First-principles data

crystal	symmetry	case	method	remark	result	observed
AgCdInS3	C2221	-	HSE06+D3	-	cell volume per atom 24 Å³/atom	-
SrAl2S4	Fddd	W on Al's site	the study of a defect in HSE06 (with r2SCAN's lattice and size correction)	-	HSE06 donor charge transition level below the conduction band minimum 2.52 eV; acceptor transition level of the defect above the valence band maximum (HSE06) 3.82 eV; HSE06 ionization energy of the deepest defect level, measured from the nearer band edge 2.29 eV	-
LaCrTeO$_{6}$	P$\bar{3}$1c, trigonal	(2$\bar{1}$$\bar{1}$2) surface plane	r2SCAN+U	-	surface energy σ 1.2 J/m²	-
η-Zr$_{4}$Cu$_{2}$O	-	(110) surface plane	r2SCAN+rVV10	-	surface energy σ 2.2 J/m²	-
Cu12(CO4)(PO4)3	P3m1	-	r2SCAN meta-GGA	the magnetic order is undecided	largest site-resolved magnetic moment 0.13 μB; saturation magnetization 0.03 T; absolute DOS spin polarization at E$_{F}$ 74 %	-
NaTaN$_{2}$	I$\bar{4}$2d, tetragonal	-	r2SCAN, harmonic	-	r2SCAN frequency of the lowest optical mode at Γ (negative values denote imaginary frequencies) 135 cm⁻¹; r2SCAN maximum zone-center phonon frequency without the nonanalytic correction 984 cm⁻¹; minimum r2SCAN phonon frequency at cell-doubling zone-boundary points (negative if imaginary) 49 cm⁻¹; largest imaginary phonon frequency (r2SCAN, given as negative, 0 if none) 0 cm⁻¹; maximum phonon energy ħω_max (r²SCAN) 984 cm⁻¹; ⟨ω$_{ph}$⟩ (r2SCAN) 353 cm⁻¹	-
YMg4Ga2	P42/mnm	-	r2SCAN meta-GGA	-	computed band gap 0.0 eV	-
KDy3S4	P63/mmc	-	r2SCAN meta-GGA	-	crystallographic density D$_{x}$ 5.87 g/cm^3; decomposition energy (negative if stable) 10 meV atom⁻¹; density of states at the Fermi energy 0.32 per eV per atom	-
chalcopyrite MgSiP$_{2}$	-	-	DD-RSH-CAM	-	computed band gap 2.1 eV	band gap 2.03 eV (chalcopyrite, 298 K, pseudodirect, E perpendicular to c, photoconductivity)
Nb$_{4}$O$_{5}$	P4$_{2}$/nmc, tetragonal	Cu$_\text{i}$	r2SCAN meta-GGA	-	partial atomic volume of a single added Cu atom 7.7 Å3; net cell magnetic moment change ΔM for one added Cu atom 0.00 μB	-
Zr$_{2}$TaB$_{6}$	P6/mmm, hexagonal	(11$\bar{2}$1) surface plane	r2SCAN meta-GGA	-	work function 4.2 eV	-
Hf$_{2}$N$_{2}$S	Immm, orthorhombic	-	a search for hops corrected in HSE06 (with a learned potential, which alone relaxed some or all structures)	-	HSE06 diffusion barrier for interstitial copper along the most favourable path 0.351 eV	-
HfGa	Pbcm, orthorhombic	-	r2SCAN meta-GGA	-	net spin moment 0.0 Bohr magnetons per atom	-
YSc$_{3}$O$_{6}$	P2$_{1}$/m, monoclinic	-	a fit to the RPA's screening (on r2SCAN's bands)	-	range-separation parameter μ 1.47 Å⁻¹	-
BiScTe$_{3}$	R3m, rhombohedral	-	r2SCAN+rVV10	-	crystallographic density D$_{x}$ 6.53 g/cm^3; decomposition energy (negative if stable) 24 meV atom⁻¹; cohesive energy per atom 3.66 eV per atom	-
Zn4SeS3	R3m	(11-20) surface	r2SCAN meta-GGA	on (11−20), next to S and Zn	ΔE‡_diss(H$_{2}$*, r²SCAN) 1.14 eV; r2SCAN E$_{act}$ for surface dissociation of H$_{2}$ (gas-phase initial state) 1.071 eV; r²SCAN co-adsorption energy of adjacent H$_{2}$ fragments 0.80 eV; transition-state energy E$_{TS}$ for dissociative adsorption of H$_{2}$ (r²SCAN) 1.07 eV	-
HgCd$_{4}$Te$_{5}$	I$\bar{4}$, tetragonal	(130) surface plane	r2SCAN+rVV10	-	surface energy σ 0.4 J/m²	-
HfNi$_{2}$Si$_{2}$	I4/mmm, tetragonal	-	r2SCAN meta-GGA	-	cell volume per atom 13 Å³/atom	-
Ti$_{2}$SnO$_{6}$	C2/m, monoclinic	-	HSE06 hybrid DFT	-	net spin moment 0.0 Bohr magnetons per atom	-
Pb$_{15}$HfZr$_{16}$O$_{48}$	Cm, monoclinic	-	r2SCAN meta-GGA	-	cell volume per atom 14 Å³/atom	-
Co$_{2}$BeSi	P4/mmm, tetragonal	-	r2SCAN meta-GGA	-	cell volume per atom 9 Å³/atom	-
ScCoB$_{4}$	Pbam, orthorhombic	-	r2SCAN meta-GGA	-	elongation ratio of the Wulff shape 1.02; Wulff shape flatness 1.14; fractional area of the dominant set of symmetry-equivalent faces on the Wulff polyhedron 43 %; Wulff-averaged surface energy 2.384 J/m²; formation energy E$_{f}$ of 5 nm NPs -0.481 eV per atom; sphericity of the Wulff shape 0.90	-
TcFe8	Fmmm	-	r2SCAN meta-GGA	-	largest site-resolved magnetic moment 2.82 μB; saturation magnetization 0.00 T; absolute DOS spin polarization at E$_{F}$ 0.00 %; energy change from FM to the most stable non-FM ordering -4 meV per magnetic atom	-
Ba$_{2}$Ir$_{3}$O$_{8}$	R$\bar{3}$m, rhombohedral	-	r2SCAN meta-GGA	the magnetic order is undecided	largest site-resolved magnetic moment 0.25 μB; saturation magnetization 0.00 T; absolute DOS spin polarization at E$_{F}$ 0.00 %; energy change from FM to the most stable non-FM ordering -3 meV per magnetic atom	-